## LaF₃(0001) surface, ligand transfer F* + AlCl3 → Cl* + AlFCl2, which hands Cl to a top La atom (originally bonded to 9 F), 1.33 nm² cell
r²SCAN+rVV10 results
length of the new Cl-La bond in the product: 3.09 Å

## tetragonal (P42/nmc) HfO2 with Sc on 6.25% of the cation sites and compensating vacancies on 1.56% of the O sites, clamped to the polar phase's (111) plane at -3% biaxial strain, in its own lowest orientation, one quasi-random Hf30Sc2O63 cell
HSE06 on r²SCAN+rVV10 geometries results
remark: the same calculation in r2SCAN+rVV10 missed its lab check; the tetragonal cell is distorted, and is tetragonal only on average
energy relative to the polar Pca21 film: -56.5 meV per formula unit

## IrSi (Pnma), Mn on Si's site, rich limits set by the pure elements or spontaneous vacancies, ignoring other compounds
optB86b-vdW on r²SCAN geometries results
remark: not checked against measurements
solution energy (Ir-rich, Mn from bulk Mn): 0.95 eV
solution energy (Si-rich, Mn from bulk Mn): 2.24 eV

## the aqueous cleavage of the Si-O bond of SiH2(GeH3)-OH (a cluster model of SiGe) by water (helped by H3PO4), 3 further explicit waters, etchant at 1 mol/L, associative path
ωB97M-V/SMD//B3LYP-D4 results
remark: this method missed its lab check
gas-phase electronic part of the Gibbs energy barrier at 25 °C: 1.2 kJ/mol
continuum solvation part of the Gibbs energy barrier at 25 °C: -8.3 kJ/mol
zero-point part of the Gibbs energy barrier at 25 °C: 13.4 kJ/mol
thermal enthalpy part of the Gibbs energy barrier at 25 °C: 0.4 kJ/mol
entropic (-TΔS) part of the Gibbs energy barrier at 25 °C: 52.3 kJ/mol

## TiSi₂ (Cmcm, no. 63), Beᵢ diffusion, axes a < c < b
r2SCAN results
Bader charge of Be (at the transition state): 1.17 e
magnetic moment of Be (at the transition state): 0 μB
relaxation volume (at the transition state): 12.3 Å³
shortest Be-Si distance (at the transition state): 2.03 Å
shortest Be-Ti distance (at the transition state): 2.46 Å

## Ta₄N₅ (I4/m, no. 87), zinc at an interstitial site (Znᵢ)
RPBE on r²SCAN geometries results
remark: not checked against measurements
solution energy (against bulk Zn): 2.59 eV

## clean rutile SnO₂ (110) surface, ordered monolayer of the phosphonic acid C12H24F3O3P (R-PO(OH)2 → RPO3H* + H*, R = 12,12,12-trifluorododecyl, H* on a surface anion), 2.33 molecules per nm², 1 per cell
rev-vdW-DF2 results
remark: not checked against measurements; sensitive to the slab's thickness; protons moved, so the layer isn't quite the equation's product
reaction energy per molecule (from the uncoated surface and the gas, negative if favourable): -4.60 eV
reaction energy per area (from the uncoated surface and the gas, negative if favourable): -10.7 eV/nm²

## monoclinic ZrO2 (P21/c), Ga on Zr's site next to Ta on Zr's site, charge 0, atom: Ga with 6 O at 1.92 to 2.22 Å, part of the defect
r2SCAN results
Bader charge of Ga (ground state): 1.99 e

## OH/H-terminated Ge(100)-(2×1) (one of each per dimer, all OH on the same side of the dimer row), band of the bend of OH bonded to Ge (the lower in wavenumber of 2 such; one mode per cell) at the reacting site after the step O-H* + SiMe3(NMe2) → O-SiMe3* + HNMe2, 1.3 nm² cell
PBEsol results
remark: not checked against measurements; the product may have lower forms
infrared intensity (per cell, field normal to the surface): 43 km/mol

## low-density a-InGaZnO₄ model with ρ = 5.24 g·cm⁻³, O atom (neighbours Ga at 1.85 Å (which has 4 O), Zn at 1.98 Å (4 O), In at 2.17 Å (6 O)), defect-free, quenched sample 8, 1 eV broadening, energy scale calibrated to ZnO's measured peak
r²SCAN with half a core hole results
remark: not checked against measurements; a learned potential made the glass
peak cross-section of the O K-edge absorption (1st of 2 peaks): 1.33 Mb
peak cross-section of the O K-edge absorption (2nd of 2 peaks): 1.08 Mb

## Ni₅Al₃ (Cmmm, no. 65), Al lattice sites left vacant at random, 6.2 per 100 lattice sites, or 17% of the Al sites, begun with parallel moments, atoms at rest, averaged over directions
PBEsol + Kubo-Greenwood results
remark: the extrapolation to zero broadening is over 20% unsure
residual resistivity of one spin channel alone (spin parallel to the starting moments): 150 μΩ cm
residual resistivity of one spin channel alone (spin antiparallel to the starting moments): 150 μΩ cm

## AlN, silicon-zinc pair (Si_Al–Zn_Al), in its lowest form at each charge
r2SCAN results
remark: not checked against measurements
transition level above valence band (+1/0): 0.13 eV
pressure coefficient of the transition level's height above the valence band (+1/0): 1 meV/GPa
pressure coefficient of the transition level's depth below the conduction band (+1/0): 41 meV/GPa

## amorphous In-Zn oxide (In:Zn = 1:3), O atom (neighbours Zn at 1.93 Å (which has 4 O), In at 2.07 Å (6 O), In at 2.12 Å (6 O)), defect-free, quenched sample 5, 1 eV broadening, energy scale calibrated to ZnO's measured peak
r²SCAN with a full core hole results
remark: such values missed their lab check; a learned potential made the glass
peak energy of the O K-edge absorption (5th of 5 peaks): 545.1 eV

## cubic Sc₂O₃, nitrogen-nitrogen pair (N_O–N_O), in its lowest form at each charge
HSE06 results
remark: the supercell may bias an open shell's anisotropy; not checked against measurements
slope of the formation energy with tensile biaxial strain in the (001) plane (charge +3, Fermi level at the valence band top, minimum over orientations): -205 meV/%
slope of the formation energy with tensile biaxial strain in the (001) plane (charge +3, Fermi level at the valence band top, maximum over orientations): -80 meV/%
slope of the formation energy with tensile strain under uniaxial stress along [110] (charge +3, Fermi level at the valence band top, minimum over orientations): -83 meV/%
slope of the formation energy with tensile strain under uniaxial stress along [110] (charge +3, Fermi level at the valence band top, maximum over orientations): 12 meV/%

## GaP, silicon-zinc pair (Si_Ga–Zn_Ga), charge 0, atom: Zn with 4 P at 2.34 to 2.39 Å, part of the defect
r²SCAN ΔSCF results
remark: such values missed their lab check, which had only other elements; one k-point can split like atoms by about 0.3 eV
core-level Zn 2p binding-energy shift (relative to Zn on Ga's site at charge -1): 0.35 eV
initial-state part of the Zn 2p shift (relative to Zn on Ga's site at charge -1): 0.34 eV
final-state (screening) part of the Zn 2p shift (relative to Zn on Ga's site at charge -1): 0.01 eV

## monolayer ZrSSe on monolayer GaSe, Se-Zr-S from the bottom, in AbbA CaB stacking, sites lettered from the bottom, anions in capitals, strained to a common lattice
optB86b-vdW results
remark: not checked against measurements
valence band maximum relative to the vacuum above: -5.814 eV
conduction band minimum relative to the vacuum above: -5.266 eV

## non-crystalline Si₂N₂O, reaction Si-N + H2S → Si-SH + H-N of one molecule with one Si-N bond, at one 1.73 Å bond picked as typical, with the attacked Si bonded to 1 O and 3 N, and the leaving N to 3 Si at angles of 108° and 111° to the bond, with the molecule beside it, before it reacts
r²SCAN+rVV10 results
remark: a learned potential made the glass
distance from the attacked Si to the leaving N: 1.73 Å
distance from the attacked Si to the molecule's S: 4.88 Å
distance from the molecule's S to the transferred H: 1.34 Å
distance from the leaving N to the transferred H: 4.79 Å

## Y-doped InGaZnO₄ (R3m, 11.1% of Zn sites substituted, 1.4×10²¹ cm⁻³), crystal with Ga and Zn in separate layers, periodic array of neutral dopants, at the undoped r2SCAN lattice, no spin-orbit coupling
HSE06 on r²SCAN geometries results
remark: this method missed its lab check
optical effective mass along c (undoped host with as many electrons in rigid bands): 0.534 m_e
optical effective mass perpendicular to c (undoped host with as many electrons in rigid bands): 0.424 m_e

## clean CoSi₂(111) with the surface stacking sequence Si/Co/Si, Cl atom (bonded to Si and Co of the surface) of reacted WOCl4 (split into Cl2OW (on Co and Si), Cl (on Si) and Cl (on Co and Si)), coverage 0.91 per nm²
RPBE ΔSCF on r²SCAN+rVV10 geometries results
remark: not checked against measurements; other products may be lower
core-level Cl 2p3/2 binding-energy shift (relative to Cl bonded to W in gaseous WOCl4, after adding the adsorbate-free surface's work function): -2.11 eV

## OH-terminated α-cristobalite SiO₂(101) with 4.9 single Si-OH groups per nm², band of the twist of CH2 bonded to two C (mixed with the rock of CH3 bonded to C; one mode per cell) at the reacting site before the step O-Ru(EtCp)* + N2H4 → O-Ru(NHNH2)* + EtCpH (earlier: Ru(EtCp)(dmpd) binds at O-H and loses dmpd as Hdmpd; dmpd = 2,4-dimethylpentadienyl), 1.6 nm² cell
r²SCAN+rVV10 results
remark: not checked against measurements
infrared intensity (per cell, field normal to the surface): 0.0 km/mol

## O-covered W(110) (0.50 ML, threefold sites, 2×1), Cl atom (in Cl3Hf; bonded to Hf) of the adsorbed product of the step HfCl4 → HfCl3* + Cl*, coverage 0.88 per nm²
r²SCAN on r²SCAN+rVV10 geometries results
remark: the product may have lower forms
Bader charge of Cl (ground state): -0.61 e
Bader charge of Cl (with the core hole, counting its charge): 0.02 e
adsorbate's gain of Bader electrons with the core hole (which overstates the charge transfer): 0.68

## Co (Fm3̄m, no. 225), Cu solute atom at the (111) surface, unreconstructed, with the B step (close-packed, with a triangular microfacet), on the vicinal (332) surface with terraces 11.3 Å wide, one Cu per 7.3 Å of step
RPBE on rescaled PBEsol geometries results
remark: the same calculation in r2SCAN+rVV10 missed its lab check
binding energy to the step (from its best terrace site to its best step site, positive if it gathers at steps): 0.25 eV
change in the step energy per length (on moving the Cu from the terrace to the step): -33 meV/Å
log10 of the ratio of its best step site's occupancy to its best terrace site's (dilute Boltzmann estimate at 25 °C): 4.3
log10 of the ratio of its best step site's occupancy to its best terrace site's (dilute Boltzmann estimate at 200 °C): 2.7
log10 of the ratio of its best step site's occupancy to its best terrace site's (dilute Boltzmann estimate at 400 °C): 1.9

## Co diffusion along the Σ13 (320)[001] symmetric tilt grain boundary in fcc Cu
r2SCAN results
remark: this method missed its lab check; may depend on the cell's width
migration barrier of the pair of substitutional Co and a vacancy on Cu sites (along [2-30]): 0.67 eV
migration barrier of the Co interstitial or interstitialcy (along [2-30]): 1.41 eV

## amorphous phase of In-Ga-Zn-O with 1:1:2 cation stoichiometry, O atom (bonded to 1 In and 3 Zn at 1.88 to 2.27 Å), defect-free, quenched sample 7
r²SCAN with semicore states results
remark: such values missed their lab check; a learned potential made the glass
quadrupole coupling C_Q of ¹⁷O: 2.46 MHz

## Sc diffusion along the Σ5 (310)[001] symmetric tilt grain boundary in fcc Rh
r2SCAN results
remark: this method missed its lab check
migration barrier of the pair of substitutional Sc and a vacancy on Rh sites (along [001]): 1.48 eV
migration barrier of the pair of substitutional Sc and a vacancy on Rh sites (along [1-30]): 1.55 eV

## F-terminated amorphous HfO₂ (6.7 F nm⁻²), Ti atom (bonded to 4 Cl, and to O and F of the surface) of intact adsorbed TiCl4, coverage 0.84 per nm²
r²SCAN+rVV10 results
remark: one small patch, and a learned potential made the glass; the surface is metastable, as it has a lower form; a bond of the surface opens
shortest bond length Ti-Cl: 2.19 Å
longest bond length Ti-Cl: 2.48 Å
bond length Ti-O (to the surface): 2.05 Å
bond length Ti-F (to the surface): 2.23 Å
height above the adsorbate-free surface's top heavy atom: -1.2 Å

## the aqueous oxidation of the Si-Si bond of Si(OH)3-SiH2F (a cluster model of silicon) by H2O2, 3 further explicit waters, etchant at 1 mol/L, multistep oxidation
DLPNO-CCSD(T)/CBS//B3LYP-D4 plus ωB97M-V/SMD solvation results
remark: this method missed its lab check
Gibbs energy of the reactant complex relative to the separated reactants (25 °C): 18.7 kJ/mol
Gibbs energy of the intermediate relative to the separated reactants (with the bond whole, 25 °C): 56.8 kJ/mol
Gibbs energy of the second transition state relative to the separated reactants (2 Si-O bonds form, Si-Si breaks, O-O breaks and H transfer, 25 °C): 74.8 kJ/mol
Gibbs energy of the product complex relative to the separated reactants (25 °C): -577.7 kJ/mol

## SiHCl₂_ad on the Si termination of tetragonal MoSi₂(112) already bearing Cl adatoms at an areal density of 8.1 nm⁻², 1.24 nm² cell
r²SCAN+rVV10//rev-vdW-DF2 results
remark: the same calculation in rev-vdW-DF2 missed its lab check on clean surfaces; the surface itself rearranges; the layer rearranges into a lower form than its reference; the layer has a lower arrangement that the search missed; may include a further rebuilding of the surface
formation energy (against HCl(g), SiH4(g) and H2(g)): -0.92 eV

## Si, sulfur-nitrogen pair (S_Si–Nᵢ), charge 0, spin 1/2, about Cs symmetry, nucleus: Si with 1 N at 1.77 Å and 3 Si at 2.24 to 2.34 Å, 4.38 Å from the atom with the most spin
PBEsol on HSE06 geometries results
remark: the cell is far too small for this state
net spin on the atom (in its Voronoi cell): 0.013 electrons

## interstitial H at the Σ5 (210)[001] symmetric tilt grain boundary in rock-salt TiN, one solute atom per 0.80 nm²
r2SCAN results
remark: not checked against measurements
segregation energy from an interstitial site in bulk TiN (negative if bound) (most stable site): -2.80 eV

## GaN, lithium-magnesium pair (Li_Ga–Mg_Ga), charge -1, spin 1, about Cs symmetry, nucleus: N with 2 Ga at 1.92 Å, 1 Mg at 2.04 Å and 1 Li at 2.19 Å, with the most spin
r²SCAN on HSE06 geometries results
quadrupole coupling eQVzz/h of ¹⁴N: 4.51 MHz
net spin on the atom (in its Voronoi cell): 0.750 electrons

## polar orthorhombic (Pca21) Hf0.5Zr0.5O2 with Er on 6.25% of the cation sites and compensating vacancies on 1.56% of the O sites, (001) film at -2% biaxial strain, one quasi-random Hf15Zr15Er2O63 cell, uniform polarization reversal through the tetragonal structure
LDA results
remark: the same calculation in r2SCAN+rVV10 missed its lab check; real films switch at far lower fields
intrinsic coercive field from the path's steepest slope (forward): 8.8 MV/cm
intrinsic coercive field from the path's steepest slope (backward): 7.9 MV/cm